Simulation summary

K3 Te6 U2 V1 (space group C2/m) / r²SCAN+rVV10 shifted to the HSE06 gap / refractive index at long wavelengths 3.09 / electronic permittivity 9.53 / refractive index at 589 nm 2.66 / birefringence at long wavelengths 1.342 / birefringence at 589 nm 0.267 / onset of direct absorption at 1 per μm 0.62 eV
Mg7Si2O8(OH)6 phase A / r²SCAN shifted to the HSE06 gap / refractive index at long wavelengths 1.61 / electronic permittivity 2.60 / refractive index at 589 nm 1.62 / birefringence at long wavelengths 0.007 / birefringence at 589 nm 0.007 / Abbe number 77; vs lab value: refractive index = 1.649 (phase A, at 589 nm, greatest principal value)
Ce1 F8 Ni2 (space group C2/m) / r²SCAN+U shifted to the HSE06 gap / refractive index at long wavelengths 1.90 / electronic permittivity 3.62 / refractive index at 589 nm 2.10 / birefringence at long wavelengths 0.096 / birefringence at 589 nm 0.136 / onset of direct absorption at 1 per μm 2.22 eV
Cd1 O8 Sr1 Tc2 (space group I-4) / r²SCAN shifted to the HSE06 gap / refractive index at long wavelengths 2.31 / electronic permittivity 5.35 / refractive index at 589 nm 2.58 / birefringence at long wavelengths 0.021 / birefringence at 589 nm 0.419 / onset of direct absorption at 1 per μm 1.64 eV
ordered Sr0.5Ca0.5O (space group P4/mmm) / r²SCAN shifted to the HSE06 gap / refractive index at long wavelengths 1.82 / electronic permittivity 3.32 / refractive index at 589 nm 1.85 / birefringence at long wavelengths 0.001 / birefringence at 589 nm 0.001 / Abbe number 39
MgMnTe2 (space group R3m) / r²SCAN+rVV10 shifted to the HSE06 gap / refractive index at long wavelengths 2.33 / electronic permittivity 5.43 / refractive index at 589 nm 2.48 / birefringence at long wavelengths 0.028 / birefringence at 589 nm 0.045 / Abbe number 12
C7H9NO2 (space group P-1) / r²SCAN+rVV10 shifted to the HSE06 gap / refractive index at long wavelengths 1.74 / electronic permittivity 3.03 / refractive index at 589 nm 1.78 / birefringence at long wavelengths 0.278 / birefringence at 589 nm 0.309 / Abbe number 29
Li3 S6 Ti1 Y2 (space group C2/m) / r²SCAN shifted to the HSE06 gap / refractive index at long wavelengths 2.32 / electronic permittivity 5.40 / refractive index at 589 nm 2.46 / birefringence at long wavelengths 0.145 / birefringence at 589 nm 0.225 / onset of direct absorption at 1 per μm 2.21 eV
Ca1 Hg1 P2 Sr1 (space group Cmc21) / r²SCAN+rVV10 shifted to the HSE06 gap / refractive index at long wavelengths 3.10 / electronic permittivity 9.59 / refractive index at 589 nm 3.76 / birefringence at long wavelengths 0.077 / birefringence at 589 nm 0.384 / onset of direct absorption at 1 per μm 1.44 eV
Bi2 Mn1 Ni1 O6 (space group R3) / r²SCAN+U shifted to the HSE06 gap / refractive index at long wavelengths 2.63 / electronic permittivity 6.90 / refractive index at 589 nm 2.84 / birefringence at long wavelengths 0.055 / birefringence at 589 nm 0.076 / onset of direct absorption at 1 per μm 2.64 eV
Au1 F6 Ta1 (space group R-3) / r²SCAN shifted to the HSE06 gap / refractive index at long wavelengths 1.61 / electronic permittivity 2.58 / refractive index at 589 nm 1.63 / birefringence at long wavelengths 0.040 / birefringence at 589 nm 0.048 / Abbe number 34
C10H11MnO3 (space group P21/m) / r²SCAN+rVV10 shifted to the HSE06 gap / refractive index at long wavelengths 1.82 / electronic permittivity 3.31 / refractive index at 589 nm 1.86 / birefringence at long wavelengths 0.031 / birefringence at 589 nm 0.046 / Abbe number 26